First-principles data

[PET-OMat-S (machine-learned potential)] ordered SrNi2Mg0.5Zn2.5 (space group No. 65): average volume per atom = 17 Å³ per atom
[r²SCAN+rVV10] BaCuO2 (barium cuprate) (space group No. 152), (10-10)-oriented surface, 16.3 Å film: specific surface energy = 0.9 J m⁻²